Computed values

We ran r2SCAN on the BiRbCs2F6 (110) surface (space group Fm-3m, #225) (terminated by 2 F over Cs2RbBiF2) and found that its outer atoms move out from slab middle (F) is -0.59 Å.
When a substitutional F impurity at the O site in beta-VAgO3 (space group Cm, #8) (site 2a at 0.29 0 0.62) is calculated with r2SCAN with HSE06 band edges (remark: further charges may be stable), the transition level above valence band (+1/0) is 1.60 eV and the transition level below conduction band (+1/0) is 1.25 eV.
When a neutral W vacancy in D03 W3Ta (site 8c at 0.25 0.25 0.25, W-rich) is calculated with r2SCAN, the unrelaxed formation energy is 4.19 eV and the change of net moment is 0.0 μB.
We ran r2SCAN+rVV10 on the (10-14) surface of Ba4CaS5 (space group R-3m) (ending in half a plane of CaS over Ba) and found that its filled surface states above valence top is 0.37 eV and its tensile surface stress averaged over directions is -0.2 N/m.
We ran r2SCAN on the Sc8CN3 (0001) surface (space group R-3m, #166) (terminated by 4 Sc over CN3) and found that its work function is 4.4 eV.
We ran r2SCAN+rVV10 with HSE06 band edges on a substitutional Al impurity at the Mg site in ordered Mg0.5Cd0.5Te (space group Cm, #8) (site 2a at 0 0 0, in the growth that favours it most) and found that its formation energy with Fermi level in mid gap is 0.02 eV.
We ran r2SCAN with HSE06 band edges on a substitutional Cl impurity at the O site in erbium pyrogermanate (Er2Ge2O7) (site 8b at 0.06 0.66 0.18) and found that its unpaired electrons (charge +1) is 0.00, its unpaired electrons (charge 0) is 1 and its unpaired electrons (charge -1) is 0.00.
When the Ag5PO4Te (101) surface (space group P4/nmm, #129) (terminated by 2 O over O) is calculated with r2SCAN, the tensile surface stress averaged over directions is 0.3 N/m.
We ran r2SCAN+rVV10 with HSE06 band edges on a Se-on-Zn antisite defect in ordered Mg0.5Zn0.5Se (space group P3m1, #156) (in the growth that favours it most) (remark: further charges may be stable) and found that its formation energy with Fermi level in mid gap is 1.68 eV.
When the (101) surface of BeSiSb2 (space group I-42d) (ending in half a plane of Sb over Be, from the bulk band edges) is calculated with HSE06, the ionization potential is 4.6 eV.
When the Na4P4O8N4H4·2H2O (100) surface (space group C2/c, #15) (terminated by a half-occupied layer of Na2H2 over O) is calculated with r2SCAN, the outer atoms move out from slab middle (Na) is -0.94 Å and the outer atoms move out from slab middle (H) is -0.12 Å.
When the BiSiTe3 (10-13) surface (space group P-31m, #162) (terminated by Te over Te, a half-occupied layer of Si2Te2, Bi, Te and Te, from the bulk band edges) is calculated with HSE06, the electron affinity is 4.0 eV.